DFT results

formula & space group & case & method & remark & result \\
\hline
V$_{4}$NbB$_{4}$ & I4/m, No. 87 & on the lattice of V4NbC4 & WC & - & density of states within about 0.2 eV of the Fermi level 0.482 states/eV per atom \\
SnVGe2 & Pmc21 & - & PBEsol+SOC & doubtful & density of states within about 0.2 eV of the Fermi level 0.737 states/eV per atom \\
Ni$_{2}$Cu$_{2}$Al & I4/mmm, No. 139 & +1% biaxial strain in the (001) plane & HSE06 hybrid DFT & doubtful: it relaxed to a cell whose proportions differ from the given one's by over 8% & density of states within about 0.2 eV of the Fermi level 0.238 states/eV per atom; energy relative to the unstrained cell 0.495 meV/atom; mean in-plane stress, positive in tension 0.615 GPa \\
Ta$_{2}$V$_{3}$Cu & R$\bar{3}$m, No. 166 & - & r2SCAN+rVV10 & - & density of states within about 0.2 eV of the Fermi level 1.108 states/eV per atom \\
MgTiCuZn & F$\bar{4}$3m, No. 216 & at 5 GPa & OFR2 & - & density of states within about 0.2 eV of the Fermi level 0.495 states/eV per atom; mean Fermi velocity 4.354 10⁵ m/s \\
TiGe & P6$_{3}$/mmc, No. 194 & - & HSE06 hybrid DFT & - & density of states within about 0.2 eV of the Fermi level 0.288 states/eV per atom; mean Fermi velocity 4.195 10⁵ m/s \\
SrPt$_{2}$ZnIn & I$\bar{4}$m2, No. 119 & - & r2SCAN meta-GGA & - & density of states within about 0.2 eV of the Fermi level 0.402 states/eV per atom; Drude plasma energy (mean over directions) 5.656 eV; Drude plasma energy (in the basal plane) 5.586 eV; Drude plasma energy (along c) 5.793 eV; resistivity times mean free path, ρλ (mean over directions) 13.23 10⁻¹⁶ Ω m²; resistivity times mean free path, ρλ (in the basal plane) 13.19 10⁻¹⁶ Ω m² \\
In$_{3}$GaP$_{2}$Sb$_{2}$ & R3m, No. 160 & +1.2% biaxial strain in the (0001) plane & rev-vdW-DF2 & - & density of states within about 0.2 eV of the Fermi level 0.050 states/eV per atom; energy relative to the unstrained cell 2.875 meV/atom; mean in-plane stress, positive in tension 1.179 GPa \\
YCo$_{2}$BSi & I4mm, No. 107 & on the lattice of ScCo2BSi & TM & - & density of states within about 0.2 eV of the Fermi level 0.364 states/eV per atom \\
fcc metallic silver & - & +1% uniaxial strain along [110] & HSE12s & - & density of states within about 0.2 eV of the Fermi level 0.235 states/eV per atom; mean Fermi velocity 16.17 10⁵ m/s \\
Zr$_{2}$W$_{2}$C$_{3}$ & R$\bar{3}$m, No. 166 & - & DFT (PBEsol) & - & density of states within about 0.2 eV of the Fermi level 0.362 states/eV per atom; shear modulus (Hill average) 144.7 GPa; Young's modulus (Hill average) 370.0 GPa; elastic constant C11 494.5 GPa; elastic constant C12 128.0 GPa; elastic constant C13 195.9 GPa \\
SrIrCuZn & R3m, No. 160 & - & DFT (PBEsol) & - & density of states within about 0.2 eV of the Fermi level 0.449 states/eV per atom; mean Fermi velocity 4.785 10⁵ m/s; shear modulus (Hill average) 30.19 GPa; Young's modulus (Hill average) 79.43 GPa; elastic constant C11 174.2 GPa; elastic constant C12 80.71 GPa \\